First-principles data

According to r2SCAN, Ag9GaMg2 in P4/mmm has an absorption cross section per particle volume (C_abs/V) for a small sphere immersed in water, 400 to 700 nm of 27 μm²/μm³ and an absorption cross section per particle volume (C_abs/V) for a small sphere immersed in water, 700 to 1350 nm of 0.93 μm²/μm³.
According to r2SCAN, Ni4Pd3V in I4/mmm has an absorption cross section per particle volume (C_abs/V) for a small sphere immersed in water, 400 to 700 nm of 11 μm²/μm³ and an absorption cross section per particle volume (C_abs/V) for a small sphere immersed in water, 700 to 1350 nm of 2.5 μm²/μm³.
According to r2SCAN, Zr2In9 in P-3m1 has an absorption cross section per particle volume (C_abs/V) for a small sphere immersed in water, 400 to 700 nm of 12 μm²/μm³ and an absorption cross section per particle volume (C_abs/V) for a small sphere immersed in water, 700 to 1350 nm of 4.0 μm²/μm³.
At the r2SCAN level, Ba2PdRh3Sb4 in P-4m2 shows an absorption cross section per particle volume (C_abs/V) for a small sphere immersed in water, 400 to 700 nm of 28 μm²/μm³ and an absorption cross section per particle volume (C_abs/V) for a small sphere immersed in water, 700 to 1350 nm of 8.2 μm²/μm³.
At the r2SCAN level, CdInY in P63mc shows an absorption cross section per particle volume (C_abs/V) for a small sphere immersed in water, 400 to 700 nm of 14 μm²/μm³ and an absorption cross section per particle volume (C_abs/V) for a small sphere immersed in water, 700 to 1350 nm of 3.1 μm²/μm³.
At the r2SCAN level, Ge3Nb2Ti3 in P63/mcm shows an absorption cross section per particle volume (C_abs/V) for a small sphere immersed in water, 400 to 700 nm of 15 μm²/μm³ and an absorption cross section per particle volume (C_abs/V) for a small sphere immersed in water, 700 to 1350 nm of 4.3 μm²/μm³.
At the r2SCAN level, BaCuAgAs2 in I-4m2 shows an absorption cross section per particle volume (C_abs/V) for a small sphere immersed in water, 400 to 700 nm of 17 μm²/μm³ and an absorption cross section per particle volume (C_abs/V) for a small sphere immersed in water, 700 to 1350 nm of 4.1 μm²/μm³.
At the r2SCAN level, TaNb6Rh in Amm2 shows an absorption cross section per particle volume (C_abs/V) for a small sphere immersed in water, 400 to 700 nm of 12 μm²/μm³ and an absorption cross section per particle volume (C_abs/V) for a small sphere immersed in water, 700 to 1350 nm of 3.3 μm²/μm³.